First-principles data

Task: estimate the HSE06 (partly with r2SCAN force constants) + T-matrix result for the point defect Si(Al) in alpha-Al2O3 (R-3c) (in the q = -1 charge state) (remark: not checked against measurements; the defect's scattering is probably a little low; a charged defect's resonance can depend on the cell's size).
Answer: lowest resonant phonon-scattering frequency, sharp or broad, from the scattering phase shifts 5.0 THz